HNMe2 adsorbed on Ge(100)-(2×1), with one H on each dimer atom, molecular adsorbate, areal density 0.78 nm⁻²
functional: rev-vdW-DF2//r2SCAN+rVV10
remark: not checked against measurements
adsorption energy E_ads (negative = exothermic): -0.28 eV

Langmuir–Hinshelwood reaction between HfCl2* and H* giving HfCl* and HCl* on Si-terminated HfSi(210) (axis convention b < c < a)
functional: r2SCAN+rVV10//rev-vdW-DF2
remark: the same calculation in rev-vdW-DF2 missed its lab check; freeing the products takes more than this barrier; the saddle is mainly another motion than the bond's breaking; a reactant or product has no intact minimum
activation energy relative to the separately adsorbed reactants: 2.96 eV

surface reaction SiH3N(CH3)2_ads → N(CH3)2_ads + SiH3_ads over Mo(110)
functional: RPBE//rev-vdW-DF2
remark: not checked against measurements
reaction energy for separately adsorbed reactants and products: -0.17 eV

gas-phase reaction SbH2(NHtBu) → SbH + tBuNH2
functional: CCSD(T)//PBE0-D3(BJ)
remark: not checked against measurements; the products need a change of spin
single-step barrier height in enthalpy at 298 K: 170.3 kJ mol⁻¹

F* on Si-terminated tetragonal MoSi2(112)
functional: rev-vdW-DF2
ΔZPVE on adsorption: 0.05 eV
q_Bader(ads): -0.87 e
Δφ on adsorption at 1.24 nm² per adsorbate: 0.25 eV
ω_max of the adsorbate (harmonic): 609 cm⁻¹

amorphous In-Zn-O with In:Zn = 1:3, Zn atom (bonded to 3 O and 1 H; to 4 O without the defect; 1.73 Å from the defect) at an O vacancy holding one H (charge -1; as H on metal; the missing O was bonded to 3 In and 1 Zn; nearest metals In at 1.7 Å, Zn at 2.0 Å, Zn at 2.2 Å, Zn at 2.7 Å and Zn at 3.0 Å)
functional: DFT (r2SCAN)
remark: such values missed their lab check; a learned potential made the glass; it may ionize in a larger cell; metals trap two of the electrons, and in HSE06 such forms are almost never as stable as charge +1
electric quadrupole interaction constant C_Q(⁶⁷Zn): 14.0 MHz
EFG asymmetry parameter η: 0.83

the aqueous reaction S(O)2(OH)(OOH) + SiH(SiH3)3 → H2SO4 + SiH(SiH3)2(OSiH3), undissociated molecules at 1 mol/L in pure water, no explicit solvent
functional: PBE0-D3(BJ)/SMD//B3LYP-D4
remark: checked against only a few measurements
G(products) − G(reactants) at 25 °C: -473.7 kJ mol⁻¹

ZnInGaO4 (R3m), F on O's site, ordered model, (1 Ga + 3 Zn)-coordinated O site, charge +1
functional: DFT (r2SCAN)
on-site force constant of F along the softest direction: 3.5 eV/Å²
intermediate principal value of the onsite force-constant tensor Φ_ii of the fluorine atom: 5.8 eV/Å²
on-site force constant of F along the stiffest direction: 5.8 eV/Å²